Within PBEsol on HSE06 geometries, $\mathrm{P_{N}}$ in β-Si$_{3}$N$_{4}$ (q = -1, S = 1/2, 3-fold coordinated N site with a mean Si–N distance of 1.74 Å, approximate C1 symmetry) (remark: this charge is never the stable one) is found to have an integrated spin density summed over all N sites of 0.37 electrons, an integrated spin density summed over all P sites of 0.01 electrons and an integrated spin density summed over all Si sites of 0.63 electrons.
Within DD-PBE0 on HSE06 geometries, a vacancy of O next to a vacancy of Si in Si2N2O (Cmc21) (charge -3, spin 1/2, about C1 symmetry) is found to have an integrated spin density summed over all N sites of 0.26 electrons, an integrated spin density summed over all O sites of 0.02 electrons and an integrated spin density summed over all Si sites of 0.72 electrons.